Computed values

Calculations on orthorhombic RbFePaO4 in Imma with r2SCAN+U yield an electron mass (along a) of 6.1 m_e, an electron mass (along b) of 8.9 m_e and an electron mass (along c) of 12 m_e.
Calculations on Ca3Ir2Zn in R-3c with r2SCAN yield a states at the Fermi level per eV per atom of its element (Ca 3d) of 0.22, a states at the Fermi level per eV per atom of its element (Ir 5d) of 0.35 and a states at the Fermi level per eV per atom of its element (Zn 3d) of 0.014.
Calculations on TiIrCuZn in I-4m2 with r2SCAN yield a formation energy of -0.46 eV per atom.
With r2SCAN, we obtain for Cs3LiIrO4 in C2/c a mean Bader charge (Cs) of 0.83 e, a mean Bader charge (Li) of 0.89 e, a mean Bader charge (Ir) of 1.36 e and a mean Bader charge (O) of -1.18 e.
With r2SCAN, we obtain for tetragonal UOs2Si2 in I4/mmm a largest spin moment within a sphere of 2.14 μB.
With r2SCAN+rVV10, we obtain for Ga2I3 in P21/c a distance to the next valence band of 0.00 eV.
Calculations on monoclinic Pd3SbP in P21/c with r2SCAN yield a mean Bader charge (Pd) of -0.13 e, a mean Bader charge (Sb) of 0.41 e and a mean Bader charge (P) of -0.02 e.
With r2SCAN shifted to the HSE06 gap, we obtain for SiO2 in Cmc21 an onset of direct absorption at 1 per μm of 9.19 eV, a calculated onset above band gap of 1.61 eV, an onset of direct absorption at 10 per μm of 9.52 eV, a direct absorption at 589 nm of 0.00 per μm and an efficiency of an ideal solar cell 0.5 μm thick by direct absorption of 0.0 %.